r2SCAN-D4//ωB97X-D3(BJ) gives gaseous SnCl2(NCMe) (name: (acetonitrile)dichlorotin) (remark: not checked against measurements) an IP_vert of 9.33 eV, an adiabatic IE of 8.34 eV, a vertical electron affinity of 0.56 eV, an AEA (anion consists of loosely bound fragments) of 1.55 eV and a VDE (fragmented anion, loosely held together) of 2.26 eV. PBEsol ΔSCF on HSE06 geometries predicts that an Al atom (bonded to 4 N at 1.83 to 2.29 Å; 2.7 Å from the defect's centre; 1.7 Å into the Al0.25Ga0.75N from the interface at the N face (000-1) of GaN) at an N vacancy (charge +3; 0.9 Å into the GaN from the interface at the N face (000-1) of GaN) in a stack of pseudomorphic Al0.25Ga0.75N on GaN(0001) (remark: atoms' shifts narrowly missed their lab check; one small model of the interface; the alloy is an ordered stand-in; the frozen core made Al's shifts 12% off in test molecules) has an Al 2p CLS vs. the same atom with the defect absent of 1.45 eV, an Al 2p chemical shift due to initial-state effects, relative to the same atom in the defect-free system of 1.47 eV and a screening part of the defect-induced Al 2p core-level shift (same atom, with vs. without the defect) of -0.02 eV. r2SCAN-D4//ωB97X-D3(BJ) predicts that the gas-phase dissociation TaF5(C2H4) → TaF5 + C2H4 (remark: not checked against measurements) has a dissociation energy at 0 K of 0.43 eV. r2SCAN-D4//ωB97X-D3(BJ) gives the gas-phase oxidative addition RhCp + NH3 → RhH(NH2)Cp (remark: the same calculation in ωB97M-V missed its lab check on activation energies) a transition-state enthalpy relative to the separated reactants at 298 K for the triplet pathway of -33.5 kJ mol⁻¹. harmonic transition-state theory on rev-vdW-DF2 predicts that the reaction Mo((CH3)3CN)2(CH3)Cl* + H* → Mo((CH3)3CN)2Cl* + CH4* on Mo(110) (remark: this method missed its lab check on barriers; a ligand is bound by another atom than usual; further bonds break past the saddle) has a log10 of the forward rate constant in site⁻¹ s⁻¹ at 200 °C and unit coverages of 0.6, a log10 of the forward rate constant in site⁻¹ s⁻¹ at 300 °C and unit coverages of 2.7 and a log10 of the forward rate constant in site⁻¹ s⁻¹ at 400 °C and unit coverages of 4.2. RPBE-D3//r2SCAN+rVV10 gives SiH(NMe2)3 adsorbed on Si(100)-(2×1), with one H on each dimer atom (undissociated, 0.85 molecules/nm²) (remark: not checked against measurements) an energy of adsorption, negative when adsorption is favorable of -0.51 eV. r2SCAN-D4//ωB97X-D3(BJ) predicts that the gas-phase silylation NbBr5 + SiH4 → Nb(SiH3)Br4 + HBr (remark: not checked against measurements) has a reaction enthalpy ΔH$_r$ (298 K) of 101.9 kJ mol⁻¹. transition-state theory on r2SCAN+rVV10 predicts that the reaction SiPh(OMe)3 → SiPh(OMe)2* + OMe* (SiPh(OMe)3 = trimethoxy(phenyl)silane) on a-HfO$_2$ (6.7 OH/nm²) (surface cell area 1.19 nm², p = 10 Pa) (remark: this method missed its lab check on sticking probabilities; a lower path may exist; a proton moves first, over the path's highest saddle; includes a surface proton's move; one patch of a glass that a learned potential made; other bonds change too) has a log10 of the forward prefactor in s⁻¹ at 250 °C, with the adsorbed state as the initial state of 12.9 and a log10[k(250 °C)/s⁻¹] for the adsorbed precursor state reacting of 12.5. HSE06 on r2SCAN geometries predicts that a Zn atom (bonded to 4 O at 1.91 to 2.12 Å) in amorphous In-Ga-Zn-O (In:Ga:Zn = 1:3:6) (quenched sample no. 3, free of defects) (remark: such values missed their lab check; a learned potential made the glass) has a nuclear quadrupole coupling constant C_Q of ⁶⁷Zn of 33.7 MHz. r2SCAN-D4//ωB97X-D3(BJ) predicts that the gas-phase dissociative electron attachment e⁻ + CH2=CF → CF + CH2⁻ (parent molecule: 1-fluorovinyl radical) (remark: not checked against measurements) has a thermochemical onset at 0 K of 4.83 eV. DFT (r2SCAN) predicts that diffusion of the interstitial H along the Σ5 (310)[001] symmetric tilt grain boundary in CsCl-type RhAl (remark: not checked against measurements) has a segregation energy referenced to the identical defect in bulk RhAl (negative values favor segregation) of -1.47 eV. DFT (r2SCAN) gives substitutional magnesium (Mg_In) with additional hydrogen near the a-HfO$_2$/a-In$_2$O$_3$ heterointerface (3.0 Å from interface 1 on the amorphous In$_2$O$_3$ side) (remark: one site in one model; includes a wider rearrangement of the stack; not checked against measurements) a binding energy (positive if bound) relative to interstitial H 4.9 Å into the amorphous In$_2$O$_3$, Fermi level at mid-gap of amorphous In$_2$O$_3$ of 0.26 eV. RPBE predicts that GaN (P63mc) (wurtzite structure, under a constant hydrostatic pressure of 8 GPa, in tension along [0001], other stresses relaxed, stress and strain counted from the hydrostatic state) has a σ$_{true}$ (tension, ε = 15%) of 35.8 GPa, a σ$_{true}$ (tension, ε = 16.2%) of 35.4 GPa and a σ$_{true}$ (tension, ε = 17.5%) of 34.2 GPa. r2SCAN+rVV10 predicts that the band of the Si-O stretch of OH bonded to Hf and Si (mixed with the motion of the slab's own bonds; one mode per cell) at the reacting site after the step O-H* + Hf(NEtMe)4 → O-Hf(NEtMe)3* + HNEtMe on hydroxylated (101) face of α-cristobalite SiO$_2$ with 4.9 OH nm⁻² present as single silanols (cell area 1.6 nm²) (remark: such values missed their lab check in r2SCAN+rVV10; the product may have lower forms) has a harmonic frequency of 876 cm-1 and a harmonic wavenumber after deuteration (H → D) of 874 cm-1. HSE06 ΔSCF gives an In atom (bonded to 4 O at 2.03 to 2.12 Å; 3.5 Å from the defect's centre; 4.9 Å into the amorphous In3GaZn2O8 from the interface) at an O vacancy with added 2 H (charge +2; 2.0 Å into the amorphous In3GaZn2O8 from the interface) in a stack of a-Al$_2$O$_3$/a-In$_3$GaZn$_2$O$_8$ stack (remark: atoms' shifts narrowly missed their lab check; one small model of the interface; includes a wider rearrangement of the stack; the passivant doesn't stay bonded at the defect) a ΔE$_B$(In 3d) referenced to the average line position inside the a-In$_3$GaZn$_2$O$_8$ layer without the defect of 0.94 eV. harmonic transition-state theory on optB88-vdW//rev-vdW-DF2 gives the reaction OH* → H* + O* on Al-terminated Al3Ta(110) (remark: the same calculation in rev-vdW-DF2 missed its lab check on barriers) a log10 k$_f$(200 °C) in s⁻¹ of 4.4, a log10 k$_f$(300 °C) in s⁻¹ of 5.8 and a log10 k$_f$(400 °C) in s⁻¹ of 6.9. DFT (LDA) predicts that ZrO$_2$ in the tetragonal P42/nmc structure with Ca replacing 3.12% of the cations, charge-balanced by vacancies on 1.56% of the O sites (epitaxial constraint: polar phase (111), biaxial strain -2%, orientation of lowest energy for this phase, 1 SQS, Zr$_{31}$CaO$_{63}$) (remark: not checked against measurements) has a mean high-frequency relative permittivity of 5.52. HSE06-D3(BJ) predicts that the band of the Al-N stretch of NH bonded to Al and Hf (mixed with the Hf-N stretch of NH bonded to Al and Hf; wag of NH2 bonded to Al and Hf; one mode per cell) at the reacting site after the step N-H* + HfCl4 → N-HfCl3* + HCl on AlN(10-10), with one NH2 on each top Al and one H on each top N (0.9 nm² cell) (remark: the product may have lower forms) has an average interatomic distance in the bonds that stretch of 1.822 Å. DFT (r2SCAN) gives nitrogen at the germanium position in zinc-blende Ge$_{0.5}$Si$_{0.5}$ an unpaired electron count at charge 0 of 1, an unpaired electron count at charge -1 of 0.0 and a N local moment for q = 0 (PAW sphere) of 0.05 μ_B. rev-vdW-DF2 predicts that one Ga atom on free-standing monolayer 1H-NbS2 with one S vacancy in the upper face (remark: the same calculation in r2SCAN+rVV10 missed its lab check) has a transition-state energy for penetration relative to the free atom of 0.35 eV, a ΔE$_{TS}$ for passing through the sheet (ref. bulk Ga) of 3.02 eV and an energy at the through-sheet saddle point with respect to an adatom on the defect-free sheet of 3.78 eV. DFT (PBEsol) predicts that monoclinic HfO$_2$, space group P21/c, doped with neodymium (6.25% of cation sites) and containing 1.56% compensating oxygen vacancies (zero pressure, one Hf$_{30}$Nd$_2$O$_{63}$ SQS) has an orientationally averaged static dielectric constant, clamped cell of 18.6, a lowest principal static dielectric constant at constant strain of 15.4, a median principal value of the static relative permittivity tensor, constant strain of 19.4 and a highest principal component of the static clamped-strain permittivity of 21.0. DFT (r2SCAN) gives wurtzite-phase AlN in which 25% of the cations are replaced by magnesium and 25% by zirconium, with the substituents filling neighboring basal cation layers one by one (no external stress, supercell composition Al$_{24}$Mg$_{12}$Zr$_{12}$N$_{48}$, one polar domain) (remark: the same calculation in r2SCAN+rVV10 missed its lab check) a piezoelectric coefficient d$_{33}$ of 10.7 pm/V, a piezoelectric coefficient d$_{31}$ of -4.5 pm/V, a piezoelectric coefficient d$_{15}$ of -7.1 pm/V and an effective d33,f of a film clamped by its substrate, along c of 6.23 pm/V. PBEsol on r2SCAN geometries predicts that shear displacement by [100] across the (001) plane in tetragonal GeO$_2$ (germanium dioxide) (P4$_2$/mnm, #136) (glide plane in the 1.44 Å interlayer gap) (remark: not checked against measurements) has a γ$_{us}$ (normal relaxation only) of 5035 mJ/m². DFT (PBEsol) predicts that Cl at the Ir/TaN coincidence phase boundary, (111) plane of Ir against the Ta-terminated (0001) plane of WC-type TaN (area per solute 1.02 nm², supercell with 16:13 surface cells, rotation angle 13.9°, in-plane strains in TaN of 2.7% and 2.7%) (remark: not checked against measurements; an idealized interface, with no sites tried inside the TaN) has a ΔE$_{seg}$ for the most stable segregation site, bulk Ir substitutional reference (negative = attractive) of -1.30 eV.